Computed values

Within DFT-PBEsol, Sn substituting for Sb in Ti2PSb (P63/mmc) (1 in 8) is found to have a substitution energy of 0.71 eV.
Within PET-OMat-S (machine-learned potential), a Cd<sub>Al</sub> center in Sc<sub>4</sub>InAlN<sub>6</sub> (P2/m, no. 10) (1 in 4) is found to have a substitution energy of 3.67 eV.
Within DFT-PBEsol, a Pb<sub>Ge</sub> center in Pd<sub>6</sub>Ge<sub>2</sub>As (P31m, no. 157) (1 in 12) is found to have a substitution energy of 1.14 eV.
Within DFT-PBEsol, As substituting for Si in Ca3Pt4Si2 (C2/m) (1 in 6) is found to have a substitution energy of 0.26 eV.